| Compound | Case | Method | Remark | Result |
|---|---|---|---|---|
| SiH3Cl* → SiH2Cl* + H* over Si-terminated tetragonal MoSi2(112) in the presence of 4.0 PF3 per nm² | 1.24 nm² cell | optB88-vdW//rev-vdW-DF2 | the same calculation in rev-vdW-DF2 missed its lab check on clean surfaces' barriers; an adsorbed state may be short-lived; the layer has a lower arrangement that the search missed; the search may have missed a lower arrangement of the layer | energy barrier for the surface reaction from the adsorbed initial state 0.51 eV |
| reaction Ru(CH2CHCHCH2)(PhEt)* → Ru(CH2CHCHCH)(PhEt)* + H* on Ru(10-15) precovered with 5.9 NH per nm² | 1.69 nm² cell, PhEt: ethylbenzene | r²SCAN+rVV10//rev-vdW-DF2 | the same calculation in rev-vdW-DF2 missed its lab check on clean surfaces' barriers; the layer rearranges into a higher form than its reference, and a lower one may exist; the search may have missed a lower arrangement of the layer | energy barrier for the surface reaction from the adsorbed initial state 0.74 eV; E_TS − E(gas-phase reactant) -2.48 eV |
| the reaction Al(CH3)2Cl* → Al(CH3)2* + Cl* on Al/Ni-terminated NiAl(110) precovered with 3.0 Me-amd per nm² | 1.64 nm² cell, Me-amd: N,N'-dimethylacetamidinate | r²SCAN+rVV10//rev-vdW-DF2 | the same calculation in rev-vdW-DF2 missed its lab check on clean surfaces' barriers | energy barrier for the surface reaction from the adsorbed initial state 0.76 eV; E_TS − E(gas-phase reactant) 0.20 eV |
| CH3C* dissociation into CH3* and C* on the Al-terminated Ni2Al3(10-11) surface | - | optB88-vdW//rev-vdW-DF2 | the same calculation in rev-vdW-DF2 missed its lab check | energy barrier for the surface reaction from the adsorbed initial state 1.67 eV |
| CH3C(CH)OH* → CH3C(CH)O* + H*, Al/Cu-terminated η2-CuAl(001), axes b < c < a | - | optB88-vdW//rev-vdW-DF2 | the same calculation in rev-vdW-DF2 missed its lab check | energy barrier for the surface reaction from the adsorbed initial state 0.38 eV |
| reaction Ir(cod)(Cp)* → Ir(Cp)* + cod* on Ir(211) precovered with 7.7 O per nm² | 1.82 nm² cell, cod: 1,5-cyclooctadiene | rev-vdW-DF2 | this method missed its lab check on clean surfaces' barriers | energy barrier for the surface reaction from the adsorbed initial state 1.73 eV |
| the reaction MoOCl3* → MoOCl2* + Cl* on Mo(110) precovered with 8.0 Cl per nm² | 1.12 nm² cell | RPBE//rev-vdW-DF2 | the layer rearranges into a higher form than its reference, and a lower one may exist; the barrier may be too high, as the path starts above the reactants' lowest state; the reactant is unbound in this method, so this means little | energy barrier for the surface reaction from the adsorbed initial state 0.59 eV |
| reaction Al(dmap)I* → Al(dmap)* + I* on Al/Cu-terminated θ-CuAl2(101) | dmap: 1-dimethylamino-2-propoxide | RPBE//rev-vdW-DF2 | - | energy barrier for the surface reaction from the adsorbed initial state 0.34 eV |